Simulation summary

| formula | space group | case | theory | remark | result | experiment |
|---|---|---|---|---|---|---|
| rhombohedral Al4CdP4Se | R3m, No. 160 | - | DFT-r2SCAN | - | theoretical band gap E_g 1.84 eV | - |
| Mg6Rh2Pt | P-3m1 | - | SevenNet-0 (machine-learned potential) | - | ΔE_f -0.49 eV per atom | - |
| Au | Im-3m | - | SCAN+rVV10 | - | theoretical band gap E_g 0.00 eV | Au (Fm-3m): band gap = 0 eV (a metal, no gap) |
| AgAuNiSb | P3m1 | - | PET-OMat-S (machine-learned potential) | without LO-TO splitting | highest Γ-point phonon frequency 226 cm⁻¹ | - |
| orthorhombic magnesium lanthanum oxide MgLa3O | Pmmm, No. 47 | - | optB86b-vdW | - | density of states within about 0.2 eV of the Fermi energy 1.020 states/eV per atom | - |
| FeCo3B4 | Pmm2 | - | DFT-r2SCAN | - | magnetic moment per atom 0.04 μB/atom | - |
| orthorhombic cesium nickel oxide CsNiO2 | Cmcm, No. 63 | moments aligned ferromagnetically | SCAN | - | magnetic moment per atom 0.25 μB/atom | - |
| hexagonal CsGeSb | P63mc, No. 186 | - | TPSS | - | theoretical direct gap E_g,dir 0.423 eV | - |
| monoclinic C7H3F2N | P21/m, No. 11 | at 3 gigapascals | rVV10 | without LO-TO splitting | highest Γ-point phonon frequency 3199 cm⁻¹ | - |
| tetragonal Co-Pt-Al compound CoPt2Al5 | I4/mmm, No. 139 | - | PBEsol+DMFT | - | maximum PM-phase persistent d-shell moment 0.117 μ_B; max. instantaneous d moment 1.367 μ_B; mass enhancement m*/m 1.121 | - |
| orthorhombic La-Pt-Hg compound La2Pt3Hg3 | Amm2, No. 38 | - | PET-OMAD-S (machine-learned potential) | - | ΔE_f -0.69 eV per atom | - |
| orthorhombic manganese iron germanide MnFeGe | Pmmn, No. 59 | (001) plane strained biaxially by +2.4%, remaining dimensions unchanged | DFT-HSE06 | - | theoretical band gap E_g 0.00 eV | - |
| cobalt iodide CoI2 | - | sheet | MS2 | - | electron affinity (EA) 4.84 eV | - |
| hexagonal HfB2 | - | +3% strain along [1-100], no Poisson relaxation | MACE-MPA-0 (machine-learned potential) | - | strain energy 14.83 meV per atom; uniaxial normal stress (compression negative) 15.63 GPa | - |
| orthorhombic magnesium aluminum selenide MgAl2Se4 | Aem2, No. 39 | - | DFT-HSE06 | - | density 3.665 g/cm3; average nearest-neighbor distance 2.395 Å; unit cell dimension a 8.174 Å; lattice parameter b 8.011 Å; lattice constant c 10.91 Å | - |
| orthorhombic titanium chromium silicide Ti2CrSi6 | C222, No. 21 | - | DFT-r2SCAN | - | atomic volume 13.2 Å^3/atom | - |
| Sc5IrIn4 | P4/mmm | - | DFT-PBEsol | - | ΔE_f -0.60 eV per atom | - |
| tetragonal ordered Sn0.5Ge1.5Pb3 | I-4m2, No. 119 | (001) plane strained biaxially by +3%, remaining dimensions unchanged | DFT-r2SCAN | - | theoretical band gap E_g 0.00 eV | - |
| monoclinic CBr3F3Ge | C2/m, No. 12 | at 1 gigapascals | optB88-vdW | - | electron effective mass 1.63 m_e | - |
| Y8Pd | P-62m | - | SCAN | - | density of states within about 0.2 eV of the Fermi energy 1.291 states/eV per atom | - |
| Sc6Sn2S | P-3m1 | - | DFT-HSE06 | - | theoretical band gap E_g 0.00 eV | - |
| tetragonal Cr-Pd compound CrPd8 | I4/mmm, No. 139 | ferromagnetic (110) planes stacked antiferromagnetically | rVV10 | - | density of states within about 0.4 eV of the Fermi energy 1.327 states/eV per atom; maximum site-projected spin moment 2.472 μ_B | - |
| monoclinic C6N6S3 | P21, No. 4 | - | DD-r2SCANH | - | theoretical direct gap E_g,dir 3.206 eV | - |
| cubic Nb-Cu compound NbCu2 | Fd-3m, No. 227 | - | PET-OMat-S (machine-learned potential) | - | VRH shear modulus G 64.00 GPa; Young's modulus E in the Hill approximation 169.1 GPa; C11 254.2 GPa; C12 109.2 GPa; C44 58.90 GPa; Poisson's ratio ν_H in the Hill approximation 0.321 | - |
| trigonal Ru-Ir-Co compound Ru3Ir2Co5 | P3m1, No. 156 | - | v2-sregTM | - | theoretical band gap E_g 0.00 eV | - |
| triclinic Mn-Pd-Ag compound MnPd4Ag | P-1, No. 2 | in the MnPd4Cu lattice | HSE12s | - | magnetic moment per atom 0.00 μB/atom | - |
| trigonal iridium silicide Ir3Si2 | P-3m1, No. 164 | - | vdW-DF3-opt1 | - | ΔE_f -0.60 eV per atom | - |
| C4H12Br4CuN2 | C2/c | at 3 GPa | HSE06+D3 | - | unit cell dimension a 10.42 Å; lattice parameter b 6.536 Å; lattice constant c 15.40 Å; density 3.171 g/cm3; average nearest-neighbor distance 1.351 Å; shortest N–X distance (X in the first shell) 1.031 Å | - |
| Ca3Ni2O5 | Cmmm | - | DFT-PBEsol | - | density of states within about 0.2 eV of the Fermi energy 0.479 states/eV per atom; electron spin polarization in an energy window around E_F -42.36 %; maximum site-projected spin moment 0.232 μ_B | - |
| tetragonal lanthanum chromium aluminum oxide La2CrAlO6 | P4/mmm, No. 123 | - | DFT-PBEsol | not the ground state | magnetic moment per atom 0.30 μB/atom | - |
| trigonal V-Al-Sn compound V6AlSn | P-3, No. 147 | - | HSEsol | - | theoretical band gap E_g 0.00 eV | - |
| monoclinic Nb-V-Ir compound NbVIr10 | C2/m, No. 12 | - | PET-MAD-S 1.6 (machine-learned potential) | - | bulk modulus B 277 GPa | - |